tetragonal Pt2Hf2Mg [No. 127] was studied in r²SCAN, where its bulk resistivity times mean free path along the axis where the product is largest equals 19.9 ×10⁻¹⁶ Ω m². tetragonal InPd5P [No. 123] was studied in r²SCAN, where its bulk resistivity times mean free path along the axis where the product is largest equals 35.9 ×10⁻¹⁶ Ω m².